| formula | system | theory | remark | result |
|---|---|---|---|---|
| 5-layer stack of WS2 in AbA CaC BcB CbC BaB stacking | bottom-up stacking notation, uppercase anions | rev-vdW-DF2 with spin-orbit coupling | not checked against measurements | conduction band edge at a fraction 0.53 of the path from Γ to K with respect to the vacuum level above the slab -4.403 eV; CBM weight on layer 1 from the bottom 7 %; CBM weight on layer 2 from the bottom 27 %; CBM weight on layer 3 from the bottom 51 %; CBM weight on layer 4 from the bottom 14 %; CBM weight on layer 5 from the bottom 2 % |
| Ab Bc-stacked BN bilayer at 0° twist | strain: -2% biaxial, stacking order: bottom → top, anions: uppercase | r²SCAN+rVV10 | not checked against measurements; the conduction edge is a shallow state that may depend on the vacuum's width | conduction band minimum at Γ relative to the top vacuum level -0.729 eV; CBM weight on layer 1 from the bottom 45 %; CBM weight on layer 2 from the bottom 55 % |